Computed values

Compound, Symmetry, Case, Theory, Remark, Result
N on O's site near the interface of amorphous HfO2 on amorphous InGa3Zn2O8, -, "2.3 Å into the amorphous InGa3Zn2O8 from interface 1, at a site bonded to 2 Ga + 1 In", HSE06, one site in one model; a metastable level; the glass itself may hold the carrier; includes a wider rearrangement of the stack; not converged with the cell's size; this method missed its lab check, "Et − Ev (+3/+2), a-InGa3Zn2O8 2.48 eV; CTL (+3/+2) depth below the a-InGa3Zn2O8 CBM 0.38 eV; Et − Ev (+3/+2), a-HfO2 1.99 eV; CTL (+3/+2) depth below the a-HfO2 CBM 3.56 eV; Et − Ev (+2/+1), a-InGa3Zn2O8 2.07 eV; CTL (+2/+1) depth below the a-InGa3Zn2O8 CBM 0.79 eV"
reaction CH3C* → CH3* + C* on Al/Cu-terminated θ-CuAl2(101), -, -, rev-vdW-DF2, this method missed its lab check, energy barrier for the surface reaction from the adsorbed initial state 1.52 eV
CHCHCCHC adsorbed on the Si-terminated HfSi(210) surface (b < c < a), -, -, rev-vdW-DF2, -, nearest surface Si distance from adsorbate C 1.88 Å; nearest surface Hf distance from adsorbate C 2.15 Å; longest intra-adsorbate C-C bond length 1.43 Å; internal C-H bond length of the adsorbate 1.10 Å
clean (100) surface of TiN, -, "one impact of a neutral 50 eV Ar atom, incident at 75° from the normal, on a line that passes 1.24 Å from N at the top and 1.97 Å from Ti 0.2 Å below the top, slab at 0 K", r2SCAN molecular dynamics, "not checked against measurements; one trajectory, not a mean", number of substrate bonds left broken 0.00
P on the Al site at the coincidence interface between RuAl(110) and O-terminated α-quartz SiO2(0001), -, "1 solute per 1.26 nm², 10:6 surface unit cell match, twist angle 0°, SiO2 strain 1.1% and -1%", PBEsol, "not checked against measurements; an idealized interface, with no sites tried inside the SiO2; the partner has distorted; the interface was relaxed in a higher electronic state", energy of the solute at its most stable segregation site minus that on a substitutional site in bulk RuAl -0.32 eV
clean W(110), -, "Cl atom (bonded to Zr, and to 3 W of the surface) of intact adsorbed ZrCl4, adsorbate coverage of 0.88 per nm²", r2SCAN+rVV10, "partly dissociated, with a bond stretched by over 18%", Cl–Zr bond length 2.94 Å; length of the shortest bond from chlorine to surface tungsten 2.57 Å; largest Cl(adsorbate)–W(surface) bond distance 2.76 Å; z coordinate relative to the highest non-hydrogen atom of the slab without adsorbate 2.0 Å
InAlP2 (P-4m2) with Cd on 3.12% of the Al sites (3.4×10²⁰ cm⁻³), -, "ordered alloy, periodic array of neutral dopants, at the undoped r2SCAN lattice, no spin-orbit coupling", r2SCAN, the same calculation in HSE06 missed its lab check, calculated Δ(EC − EV) on doping for the host-like band edges -0.032 eV
bare Rh(111), -, "ordered monolayer of the thiol C12H23F3S (R-SH → RS* + ½ H2, R = 12,12,12-trifluorododecyl), 4.6 molecules per nm², 2 per cell", rev-vdW-DF2, -, number of gauche defects in the chains 0 per cell; average number of molecule–surface bonds 2.5 per molecule; average S–Rh bond length (molecule–surface) 2.40 Å
hydroxylated (-111) surface of monoclinic HfO2 with 2.3 terminal and 2.3 bridging OH groups per nm², -, "surface Hf atom (bonded to 6 O, and to O of the adsorbate; 1.6 Å below the adsorbate-free surface's top heavy atom) beside the adsorbed product of the step O-H* + Ir(acac)3 → O-Ir(acac)2* + Hacac, adsorbate coverage of 0.76 per nm²", HSE06 ΔSCF on r2SCAN+rVV10 geometries, "its lab check passed, but had no case like this; the product may have lower forms; less sure for a transition metal in a compound", XPS chemical shift of Hf 4f7/2 from the substrate component 0.18 eV
atomic H adsorbed on Ir(211) precovered with 1.6 (MeCp) per nm², -, 1.82 nm² cell, rev-vdW-DF2, -, Bader net charge Q_ads -0.18 e; ΔWF on adsorption 0.01 eV; ω_max of the adsorbate (harmonic) 1379 1/cm
α-Al2O3, -, "Be(Al) center, charge +1, spin 1, about C1 symmetry, nucleus: Al with 6 O at 1.83 to 1.99 Å, 1.87 Å from the atom with the most spin", PBEsol on HSE06 geometries, -, ²⁷Al quadrupolar coupling constant -2.47 MHz; Voronoi spin population of the atom -0.004 electrons
Ti-site Sn in amorphous Ti47N33O20, -, avg. over sites, PBEsol on r2SCAN geometries, not checked against measurements; a learned potential made the glass; some hops don't start from their lowest state; sites were chosen for an easy hop of the host's atom, energy barrier for hopping into an adjacent Ti vacancy 0.55 eV
first transition state for cleavage of the Ge–Si bond in the SiGe cluster model Ge(SiH3)2(OH)-SiH3 by NH2O⁻ in aqueous solution, -, "3 further explicit waters, etchant at 1 mol/L, associative path; at this point: Ge-O forms and H transfer", ωB97M-V/SMD//B3LYP-D4, -, Ge-Si Wiberg bond order (bond to the leaving group) 0.97; charge of the central Ge in Knizia's intrinsic atomic orbital scheme 0.33 e; IAO partial charge of the leaving silicon atom 0.45 e; bond order (Wiberg) of the nascent Ge–O bond 0.10
CHCHCHC adsorbed on Ru/Si-terminated CsCl-type RuSi(110) precovered with 14.4 Si per nm², -, surface cell area 0.97 nm², RPBE//rev-vdW-DF2, the same calculation in rev-vdW-DF2 missed its lab check on clean surfaces; the surface itself rearranges, formation energy referenced to gas-phase CH4 and H2 5.67 eV; coverage-induced change in adsorption energy from the clean surface (positive if weaker) -0.95 eV
Si–O bond cleavage in Si(OH)2F-OSi(OH)3 (a cluster model of SiO2) by HF2⁻ in aqueous solution, -, "no further explicit solvent waters, etchant at 1 M, associative pathway", ωB97M-V/SMD//B3LYP-D4, this method missed its lab check; with so few waters the barrier may be far off, "in vacuo electronic energy contribution to the free energy of activation at 25 °C 58.8 kJ mol⁻¹; continuum solvation contribution to ΔG‡ at 25 °C -10.4 kJ mol⁻¹; ZPE contribution to ΔG‡ at 25 °C -9.0 kJ mol⁻¹; thermal enthalpy correction to ΔG‡ (excluding ZPE) at 25 °C -0.2 kJ mol⁻¹; ΔG‡ − ΔH‡ at 25 °C (entropic term, −TΔS‡) -1.4 kJ mol⁻¹"
pristine (010) facet of Pnma NiSi (smallest lattice constant b), -, "C atom (bonded to 3 H and C; one of 3 alike) of intact adsorbed tBuOH, adsorbate coverage of 0.89 per nm²", RPBE ΔSCF on r2SCAN+rVV10 geometries, "not checked against measurements; the thin slab distorts; the surface is metastable, as it has a lower form; the hole is probably overscreened in this small cell", "core-level C 1s binding-energy shift (relative to C bonded to 3 H and C in gaseous tBuOH, after adding the adsorbate-free surface's work function) -0.47 eV"
zincblende GaAs, F-43m, "Si(As)–Li(i) pair, charge state 0, C_3v symmetry", HSE06 at r2SCAN's lattice, -, "Li-Si bond distance at the defect in the 64-site cell with one k-point 2.422 Å; ⟨d(Si–Ga)⟩ (defect Si, 4 neighbors, 64-site cell, 1 k-point) 2.408 Å"
ligand exchange Ta(N(CH3)2)5 + BH3 → TaH(N(CH3)2)4 + BH2N(CH3)2 in the gas phase, -, -, PW6B95-D3(BJ)//ωB97X-D3(BJ), not checked against measurements, enthalpy of reaction at 298 K -101.5 kJ mol⁻¹
amorphous InGaZnO_x (In/Ga/Zn molar ratio 2/1/3), -, "O atom (bonded to 1 In, 1 Ga and 2 Zn at 1.84 to 2.25 Å), non-defective cell, melt-quench realization 6", r2SCAN, "such values missed their lab check; a learned potential made the glass; the sign means little, as η is near 1", ¹⁷O quadrupole coupling constant (C_Q) 2.07 MHz; electric field gradient asymmetry parameter 0.94
ordered InAs0.25P0.75, P-43m, "I(P) center, ordered alloy", DD-RSH-CAM, -, "r_min(I–In), charge state q = +2 3.00 Å; displacement of I from the lattice site in charge state +2 0.01 Å"
ordered Hf0.5Zr0.5O2, Pc, "Sr(Hf)–Ta(Hf) pair, polar orthorhombic, layer-by-layer Hf/Zr ordering on (001), defect charge -1", r2SCAN, -, Bader charge of one O atom 1.0 Å from the defect center -1.22 e; Bader charge of one O atom 2.3 Å from the defect center -1.30 e; mean Bader charge per atom for 2 O atoms lying 2.5 Å from the defect center -1.30 e; mean Bader charge per atom for 2 O atoms lying 2.6 Å from the defect center -1.33 e; mean Bader charge per atom for 3 O atoms lying 3.2 Å from the defect center -1.33 e; Bader charge of one Zr atom 3.3 Å from the defect center 2.65 e
clean (110) surface of RuAl, -, "surface Al atom (bonded to 6 Ru and 2 Al, and to Ru of the adsorbate; 0.1 Å below the adsorbate-free surface's top heavy atom; one of 2 alike) beside intact adsorbed RuCp2, adsorbate coverage of 1.00 per nm²", r2SCAN+rVV10, "partly dissociated, with a bond stretched by over 18%; at best metastable, as a reacted form is lower", minimum Al–Ru bond length 2.50 Å; maximum bond distance r_max(Al–Ru) 2.66 Å; lower end of the Al–Al bond-length range 2.85 Å; longest Al–Al bond 2.89 Å; interatomic distance of the Al-Ru bond (substrate to adsorbate) 2.55 Å
β-Si3N4(0001) with 6.0 NH2 and 6.0 NH per nm², -, "reaction N-Zr(NEtMe)3* + NH3 → N-Zr(NH2)(NEtMe)2* + HNEtMe (co-reactant's ligand exchange; following N-H* + Zr(NEtMe)4 → N-Zr(NEtMe)3* + HNEtMe; the grafted Zr is bonded to one NH and one NH2 of the surface), 1.50 nm² cell", r2SCAN+rVV10, -, "d_Zr-N (new bond, final state) 2.07 Å"
dissociation of adsorbed SiHOCH(CH3)2 into adsorbed SiOCH(CH3)2 and H on the Si/Ti-terminated Ti5Si3(0001) surface, -, -, r2SCAN+rVV10//rev-vdW-DF2, "the same calculation in rev-vdW-DF2 missed its lab check; run without spin, with rev-vdW-DF2's change with spin added; the program warned about an electronic state; the barrier may be too low, as DFT didn't follow the whole path", energy barrier for the surface reaction from the adsorbed initial state 0.75 eV